Compound & Symmetry & System & Method & Remark & Substitution energy [eV] \\
\hline
hexagonal Ge$_{3}$Si$_{3}$N$_{8}$ & P$\bar{6}$, no. 174 & O-for-N substitution (ON) (next to 1 Ge and 2 Si), 1 out of 24 & r²SCAN & doubtful: the cell isn't fully relaxed & 0.3 \\
hexagonal Mo$_{2}$S$_{3}$Te & P$\bar{6}$m2, no. 187 & Sb-for-Te substitution (SbTe), 1 out of 6 & DFT-LDA & doubtful: it includes the strain energy of another functional's geometry & 0.5 \\